First-principles data

crystal	case	functional	remark	energy relative to the wurtzite phase [meV per formula unit]
layered hexagonal phase of GaN with an indium cation fraction of 4.17%, constrained to stay flat	stress-free, one quasi-random Ga46In2N48 cell	LDA	not checked against measurements	480.6
Ca+Zr co-substituted rocksalt AlN (cation-site fractions: 4.17% Ca, 4.17% Zr)	stress-free, one quasi-random Al44Ca2Zr2N48 cell	r²SCAN+rVV10	this method missed its lab check	299.5
zb-AlN:Er with Er on 8.33% of cation sites	stress-free, one quasi-random Al44Er4N48 cell	r2SCAN	not checked against measurements	59.8
Mg+Ta co-substituted rocksalt AlN (cation-site fractions: 8.33% Mg, 4.17% Ta)	stress-free, one quasi-random Al42Mg4Ta2N48 cell	HSE06 on r²SCAN+rVV10 geometries	the same calculation in r2SCAN+rVV10 missed its lab check	244.2
zinc blende GaN with Ca on 25% of the cation sites and Si on 25% of the cation sites	stress-free, one quasi-random Ga24Ca12Si12N48 cell	r²SCAN+rVV10	not checked against measurements	82.9
zinc blende Al0.83Sc0.17N with Ga on 8.33% of the cation sites	stress-free, one quasi-random Al36Sc8Ga4N48 cell	r²SCAN+rVV10	not checked against measurements	69.2
layered hexagonal phase of GaN with a scandium cation fraction of 4.17%, constrained to stay flat	stress-free, one quasi-random Ga46Sc2N48 cell	r2SCAN	not checked against measurements	457.2
rock salt GaN with Mg on 8.33% of the cation sites and Ti on 8.33% of the cation sites	stress-free, one quasi-random Ga40Mg4Ti4N48 cell	PBEsol	the same calculation in r2SCAN+rVV10 missed its lab check	613.4
zb-Al0.75Sc0.25N:Ca,Zr with Ca on 4.17% and Zr on 4.17% of cation sites	stress-free, one quasi-random Al32Sc12Zr2Ca2N48 cell	r2SCAN	not checked against measurements	125.1
Ca+Si co-substituted rocksalt GaN (cation-site fractions: 4.17% Ca, 4.17% Si)	stress-free, one quasi-random Ga44Ca2Si2N48 cell	r2SCAN	the same calculation in r2SCAN+rVV10 missed its lab check	875.1
rock-salt Ga0.75Sc0.25N doped with 2.08 at.% Y (cation basis)	stress-free, one quasi-random Ga35Sc12YN48 cell	r2SCAN	the same calculation in r2SCAN+rVV10 missed its lab check	511.1
Zn+Ti co-substituted rocksalt AlN (cation-site fractions: 12.5% Zn, 12.5% Ti)	stress-free, one quasi-random Al36Zn6Ti6N48 cell	LDA	the same calculation in r2SCAN+rVV10 missed its lab check	152.7
rock-salt AlN doped with 16.7 at.% In (cation basis)	stress-free, one quasi-random Al40In8N48 cell	r²SCAN+rVV10	this method missed its lab check	488.6
zb-Al0.83Sc0.17N:Y with Y on 16.7% of cation sites	stress-free, one quasi-random Al32Sc8Y8N48 cell	r2SCAN	not checked against measurements	107.6
Ca+Ge co-substituted rocksalt GaN (cation-site fractions: 8.33% Ca, 8.33% Ge)	stress-free, one quasi-random Ga40Ca4Ge4N48 cell	HSE06 on r²SCAN+rVV10 geometries	the same calculation in r2SCAN+rVV10 missed its lab check	774.0
layered hexagonal (held flat) Al0.67Sc0.33N with Si on 6.25% of the cation sites and compensating vacancies on 2.08% of the cation sites	stress-free, one quasi-random Al28Sc16Si3N48 cell	r2SCAN	not checked against measurements	120.7
zinc blende AlN with Mg on 8.33% of the cation sites and Hf on 8.33% of the cation sites	stress-free, one quasi-random Al40Mg4Hf4N48 cell	LDA	not checked against measurements	51.0
rock salt Al0.83Sc0.17N with Gd on 12.5% of the cation sites	stress-free, one quasi-random Al34Sc8Gd6N48 cell	r²SCAN+rVV10	this method missed its lab check	261.7
rock-salt Zn0.67Mg0.33O doped with 8.33 at.% Sr (cation basis)	stress-free, one quasi-random Zn28Mg16Sr4O48 cell	LDA	the same calculation in r2SCAN+rVV10 missed its lab check	59.1
Ca+Hf co-substituted rocksalt Al0.67Sc0.33N (cation-site fractions: 2.08% Ca, 2.08% Hf)	stress-free, one quasi-random Al30Sc16HfCaN48 cell	HSE06 on r²SCAN+rVV10 geometries	the same calculation in r2SCAN+rVV10 missed its lab check	117.5
rock salt Al0.67Sc0.33N with B on 8.33% of the cation sites	stress-free, one quasi-random Al28Sc16B4N48 cell	LDA	the same calculation in r2SCAN+rVV10 missed its lab check	77.1
layered hexagonal phase of GaN with a gadolinium cation fraction of 16.7%, constrained to stay flat	stress-free, one quasi-random Ga40Gd8N48 cell	PBEsol	not checked against measurements	347.1
Al0.67Sc0.33N:Mg,Ti (2.08 and 2.08 cat%, respectively), layered hexagonal structure with the layers fixed flat	stress-free, one quasi-random Al30Sc16TiMgN48 cell	HSE06 on r²SCAN+rVV10 geometries	not checked against measurements	57.4
zb-GaN:Ca,Ti with Ca on 4.17% and Ti on 4.17% of cation sites	stress-free, one quasi-random Ga44Ca2Ti2N48 cell	r2SCAN	not checked against measurements	31.8